Computed values

monoclinic YAgS2 (yttrium silver sulfide) [C2, no. 5] | r²SCAN | heat of formation: -1.57 eV/atom